Computed values

formula; symmetry; system; method; result
Pd4V2ScSb4; I-42m; double counting: fixed, bands: pbesol, kelvin: 600; PBEsol+DMFT at 600 K with a fixed double counting, paramagnetic; "DMFT gap in the paramagnetic phase 0.0 eV; DFT+DMFT mass enhancement factor 2.12; Sommerfeld coefficient γ per formula unit from DMFT 58.2 mJ/(mol K²); largest long-lived local moment along one axis in paramagnetic DMFT 1.29 μ_B; max. local √⟨m_z²⟩ (DMFT) 2.35 μ_B"
Fe3MnV4; P-4m2; -; r²SCAN+DMFT at 600 K with a fixed double counting, paramagnetic; "DMFT gap in the paramagnetic phase 0.0 eV; max. local √⟨m_z²⟩ (DMFT) 2.36 μ_B; largest long-lived local moment along one axis in paramagnetic DMFT 1.23 μ_B"
MnFe2B4; Immm; double counting: fixed, bands: pbesol, kelvin: 600; PBEsol+DMFT at 600 K with a fixed double counting, paramagnetic; "DMFT gap in the paramagnetic phase 0.0 eV; DFT+DMFT mass enhancement factor 3.44; Sommerfeld coefficient γ per formula unit from DMFT 88.1 mJ/(mol K²); DMFT persistent local moment 1.31 μ_B; equal-time local moment from DMFT 2.26 μ_B"
Mn7Ti10C2; I4/mmm; double counting: fixed, bands: pbesol, kelvin: 600; PBEsol+DMFT at 600 K with a fixed double counting, paramagnetic; "DMFT gap in the paramagnetic phase 0.0 eV; DFT+DMFT mass enhancement factor 1.74; Sommerfeld coefficient γ per formula unit from DMFT 77.3 mJ/(mol K²); largest long-lived local moment along one axis in paramagnetic DMFT 1.27 μ_B; max. local √⟨m_z²⟩ (DMFT) 2.36 μ_B"
MnSc3C4; Immm; double counting: fixed, bands: pbesol, kelvin: 600; PBEsol+DMFT at 600 K with a fixed double counting, paramagnetic; "DMFT gap in the paramagnetic phase 0.0 eV; DFT+DMFT mass enhancement factor 2.71; Sommerfeld coefficient γ per formula unit from DMFT 30.4 mJ/(mol K²); largest long-lived local moment along one axis in paramagnetic DMFT 1.57 μ_B; max. local √⟨m_z²⟩ (DMFT) 2.40 μ_B"
Mn2Ti4Sc; I4/mmm; double counting: fixed, bands: r2scan, kelvin: 600; r²SCAN+DMFT at 600 K with a fixed double counting, paramagnetic; "DMFT gap in the paramagnetic phase 0.0 eV; largest long-lived local moment along one axis in paramagnetic DMFT 0.86 μ_B; max. local √⟨m_z²⟩ (DMFT) 2.16 μ_B"
Li3MgTi6V2N12; P-1; double counting: following, bands: pbesol, kelvin: 600; PBEsol+DMFT at 600 K, paramagnetic; DMFT gap in the paramagnetic phase 0.0 eV
CoMn3Hf2; P6_3/mmc; double counting: fixed, bands: pbesol, kelvin: 600; PBEsol+DMFT at 600 K with a fixed double counting, paramagnetic; "DMFT gap in the paramagnetic phase 0.0 eV; DFT+DMFT mass enhancement factor 3.04; Sommerfeld coefficient γ per formula unit from DMFT 76.1 mJ/(mol K²); DMFT persistent local moment 1.78 μ_B; equal-time local moment from DMFT 2.65 μ_B"